Simulation summary

the three-pulse thermal ALD process for CoSi2 with CoH(PF3)4 first, SiCl4 second and H2 third on Si-terminated CoSi2(111) (doses: 10 Pa for 2 s then 100 Pa for 10 s then 100 Pa for 10 s, with 5 s purges) was studied in a mean-field microkinetic model on RPBE//rev-vdW-DF2 (worse than guessing on published processes) (remark: this model missed its lab check; growth from the precursor alone may be false; no growth of CoSi2; that may be false, as this functional puts deposition too far uphill), where its net growth per cycle of cobalt at a deposition temperature of 100 °C equals 0.00 atoms/nm², its net growth per cycle of silicon at a deposition temperature of 100 °C equals 0.00 atoms/nm², its net growth per cycle of cobalt at a deposition temperature of 200 °C equals 0.00 atoms/nm², its net growth per cycle of silicon at a deposition temperature of 200 °C equals 0.00 atoms/nm², its net growth per cycle of cobalt at a deposition temperature of 300 °C equals 0.00 atoms/nm² and its net growth per cycle of silicon at a deposition temperature of 300 °C equals 0.00 atoms/nm².